{"formula": "Al₂BGa₂Sb₅", "sg": "R3m, No. 160", "xc": "PET-OMAD-S (machine-learned potential)", "arithmetic mean of the Voigt and Reuss shear moduli [GPa]": 29.19, "VRH Young's modulus [GPa]": 74.39, "elastic modulus C11 [GPa]": 94.85, "elastic modulus C12 [GPa]": 33.21, "elastic modulus C13 [GPa]": 31.51, "elastic modulus C33 [GPa]": 113.2}
{"formula": "BaBi", "sg": "P6̄2m, No. 189", "xc": "PET-OMat-S (machine-learned potential)", "arithmetic mean of the Voigt and Reuss shear moduli [GPa]": 14.13, "VRH Young's modulus [GPa]": 34.82, "elastic modulus C11 [GPa]": 39.37, "elastic modulus C12 [GPa]": 23.09, "elastic modulus C13 [GPa]": 0.54, "elastic modulus C33 [GPa]": 68.25}
{"formula": "trilithium niobate", "sg": "I4̄2m, No. 121", "xc": "PBEsol", "arithmetic mean of the Voigt and Reuss shear moduli [GPa]": 31.49, "VRH Young's modulus [GPa]": 80.92, "elastic modulus C11 [GPa]": 85.35, "elastic modulus C12 [GPa]": 51.55, "elastic modulus C13 [GPa]": 51.59}
{"formula": "AgInSc", "sg": "Amm2, No. 38", "xc": "PET-OMat-S (machine-learned potential)", "arithmetic mean of the Voigt and Reuss shear moduli [GPa]": 33.09, "VRH Young's modulus [GPa]": 86.02, "highest Γ-point phonon frequency of the simulation cell [cm-1]": 201.7, "Voigt-Reuss-Hill Poisson ratio ν_VRH": 0.300, "vL (polycrystal) [km/s]": 4.075, "polycrystalline shear wave velocity [km/s]": 2.180}
{"formula": "Hg4SSe2Te", "sg": "I-42m", "xc": "PET-OMat-S (machine-learned potential)", "arithmetic mean of the Voigt and Reuss shear moduli [GPa]": 13.43, "VRH Young's modulus [GPa]": 36.25, "elastic modulus C11 [GPa]": 49.92, "elastic modulus C12 [GPa]": 35.93, "elastic modulus C13 [GPa]": 35.29, "elastic modulus C33 [GPa]": 49.30}
{"formula": "C₄Si₂TaTi", "sg": "P3m1, No. 156", "xc": "MACE-MPA-0 (machine-learned potential)", "arithmetic mean of the Voigt and Reuss shear moduli [GPa]": 78.37, "VRH Young's modulus [GPa]": 204.0, "elastic modulus C11 [GPa]": 291.8, "elastic modulus C12 [GPa]": 114.7, "elastic modulus C13 [GPa]": 95.04, "elastic modulus C33 [GPa]": 349.1}
{"formula": "GeSiO4", "sg": "Cmmm", "xc": "PET-OMAD-S (machine-learned potential)", "arithmetic mean of the Voigt and Reuss shear moduli [GPa]": 164.5, "VRH Young's modulus [GPa]": 407.0, "Voigt-Reuss-Hill Poisson ratio ν_VRH": 0.237, "vL (polycrystal) [km/s]": 9.498, "polycrystalline shear wave velocity [km/s]": 5.576, "Debye temperature ΘD from the average sound velocity [K]": 897.7}
{"formula": "O₉Pb₃SrTa₂", "sg": "P6₃/m, No. 176", "xc": "SevenNet-0 (machine-learned potential)", "arithmetic mean of the Voigt and Reuss shear moduli [GPa]": 21.56, "VRH Young's modulus [GPa]": 59.46, "elastic modulus C11 [GPa]": 129.7, "elastic modulus C12 [GPa]": 89.30, "elastic modulus C13 [GPa]": 56.43, "elastic modulus C33 [GPa]": 97.01}
{"formula": "Hg₂SeTe₂Zn", "sg": "I4̄m2, No. 119", "xc": "LDA", "arithmetic mean of the Voigt and Reuss shear moduli [GPa]": 17.44, "VRH Young's modulus [GPa]": 47.10, "elastic modulus C11 [GPa]": 80.59, "elastic modulus C12 [GPa]": 30.99, "elastic modulus C13 [GPa]": 45.25, "elastic modulus C33 [GPa]": 66.49}
{"formula": "MoCuAl", "sg": "Fmmm", "xc": "SevenNet-0 (machine-learned potential)", "remark": "doubtful: it relaxed to a cell whose proportions differ from the given one's by over 8%", "arithmetic mean of the Voigt and Reuss shear moduli [GPa]": 35.51, "VRH Young's modulus [GPa]": 98.18, "Voigt-Reuss-Hill Poisson ratio ν_VRH": 0.382, "vL (polycrystal) [km/s]": 5.187, "polycrystalline shear wave velocity [km/s]": 2.263, "Debye temperature ΘD from the average sound velocity [K]": 309.3}
{"formula": "ordered LiVSe₀.₅S₂.₅", "sg": "P1, No. 1", "xc": "MACE-MPA-0 (machine-learned potential)", "arithmetic mean of the Voigt and Reuss shear moduli [GPa]": 5.38, "VRH Young's modulus [GPa]": 14.20, "highest Γ-point phonon frequency of the simulation cell [cm-1]": 478.8, "Voigt-Reuss-Hill Poisson ratio ν_VRH": 0.320, "vL (polycrystal) [km/s]": 2.871, "polycrystalline shear wave velocity [km/s]": 1.477}
{"formula": "BaSb", "sg": "P6̄m2, No. 187", "xc": "r2SCAN", "arithmetic mean of the Voigt and Reuss shear moduli [GPa]": 15.54, "VRH Young's modulus [GPa]": 39.56, "elastic modulus C11 [GPa]": 53.12, "elastic modulus C12 [GPa]": 29.06, "elastic modulus C13 [GPa]": 11.96}
{"formula": "zircon-type YAsO4", "sg": "I41/amd", "xc": "PET-OMAD-S (machine-learned potential)", "arithmetic mean of the Voigt and Reuss shear moduli [GPa]": 56.66, "VRH Young's modulus [GPa]": 148.8, "elastic modulus C11 [GPa]": 232.2, "elastic modulus C12 [GPa]": 44.14, "elastic modulus C13 [GPa]": 90.84, "elastic modulus C33 [GPa]": 307.7}
{"formula": "MoTa₅", "sg": "Cmmm, No. 65", "xc": "EAM (force field)", "arithmetic mean of the Voigt and Reuss shear moduli [GPa]": 73.85, "VRH Young's modulus [GPa]": 197.5, "Voigt-Reuss-Hill Poisson ratio ν_VRH": 0.337, "vL (polycrystal) [km/s]": 4.366, "polycrystalline shear wave velocity [km/s]": 2.164, "Debye temperature ΘD from the average sound velocity [K]": 278.2}
{"formula": "Cu₅InSb", "sg": "P4/mmm, No. 123", "xc": "PET-OMat-S (machine-learned potential)", "arithmetic mean of the Voigt and Reuss shear moduli [GPa]": 16.90, "VRH Young's modulus [GPa]": 47.85, "elastic modulus C11 [GPa]": 100.4, "elastic modulus C12 [GPa]": 95.09, "elastic modulus C13 [GPa]": 86.41, "elastic modulus C33 [GPa]": 121.8}
{"formula": "Cl₂Se₂Zr", "sg": "P1̄, No. 2", "xc": "rVV10", "arithmetic mean of the Voigt and Reuss shear moduli [GPa]": 13.80, "VRH Young's modulus [GPa]": 35.42, "Voigt-Reuss-Hill Poisson ratio ν_VRH": 0.283}